1. rhombohedral Br2 Cl2 Rb1 Y1 in #160: HSE06@PBE computed band gap 5.58 eV
2. trigonal Ba2 Ca1 S3 in #164: PET-OMAD-S (machine-learned potential) elastic constant C44 37.68 GPa, Poisson's ratio (Hill average) 0.259, longitudinal speed of sound in a polycrystal 4.619 km/s, transverse speed of sound in a polycrystal 2.635 km/s, elastic Debye temperature 285.4 K